Computed values

[r2SCAN] TiPt14Cu [P4/mmm]: mean atoms-in-molecules (AIM) charge on Ti = 1.70 e, mean atoms-in-molecules (AIM) charge on Pt = -0.16 e, mean atoms-in-molecules (AIM) charge on Cu = 0.50 e
[r2SCAN] Zr2VAgN [P4/mmm]: V–N nearest-neighbor distance = 2.00 Å, Zr–N nearest-neighbor distance = 2.24 Å, Zr–Ag nearest-neighbor distance = 3.01 Å